{"compound": "orthorhombic La2CuGa3", "space_group": "Pmm2, orthorhombic", "method": "r2SCAN", "colour parameter L*": 71, "colour parameter a*": -1, "CIELAB yellow-blue coordinate b*": -2, "C* (CIELAB color)": 2}